First-principles data

crystal & symmetry & case & method & result & experimental value \\
\hline
Ba2Cu2Te (01-15) surface & No. 166 & - & DFT (PBEsol) & workfunction 2.80 eV & - \\
ZnRe3N6 & P63/mcm & (10-16) surface & DFT (r2SCAN) & E_surf 1.28 J m-2 & - \\
Cs5Li6Sc36In27Te74 & R3 & - & r²SCAN+rVV10 & density 5.47 g/cm3; energy relative to the most stable decomposition products 64 meV atom⁻¹; cohesion energy 3.93 eV/atom; total density of states (TDOS) at EF 0.04 per eV per atom & - \\
Y4O4NF & P-3m1 & - & r²SCAN+rVV10 & magnetic moment per atom 0.00 μB per atom & - \\
Ba4Ti6O13N & No. 139 & - & DFT (r2SCAN) & volume per atom 12.8 Å^3/atom & - \\
Tl3LuIn2Se6 & No. 12 & - & r²SCAN+rVV10 & volume per atom 27.1 Å^3/atom & - \\
Cu5ZnSe4 (001) surface & No. 81 & slab: large & DFT (r2SCAN) & H adsorption energy (r2SCAN) 0.32 eV; adsorption energy of CO calculated with the r²SCAN functional -0.95 eV; atomic hydrogen adsorption energy minus CO adsorption energy from the r²SCAN meta-GGA 1.27 eV & - \\
MoO2 (molybdenum dioxide) & No. 141 & - & r²SCAN+U & formation energy -1.91 eV/atom & MoO2 (P21/c): formation enthalpy -589.5 kJ/mol (298 K) \\